Calculated properties

gas-phase reaction e + SiH(NH₂) → Si(NH₂) + H⁺ + 2e by ωB97M-V//ωB97X-D3(BJ) (remark: not checked against measurements) → minimum energy thermochemically required for the reaction at 0 K 16.69 eV
the gas-phase dissociative electron attachment e⁻ + PBr2 → PBr + Br⁻ by B2GP-PLYP-D3(BJ)//ωB97X-D3(BJ) (remark: not checked against measurements) → minimum energy thermochemically required for the reaction at 0 K -0.61 eV